Calculated properties

According to r2SCAN+U shifted to the HSE06 gap, AgV(SO4)2 in R-3 has a refractive index at long wavelengths of 1.78, an electronic permittivity of 3.18, a refractive index at 589 nm of 1.81, a birefringence at long wavelengths of 0.004, a birefringence at 589 nm of 0.003 and a Abbe number of 38.
According to r²SCAN, Sc4ON3 in Pm-3m has a wavelength (dip in reflectance) of 630 nm and a reflectance (dip in reflectance) of 2 %.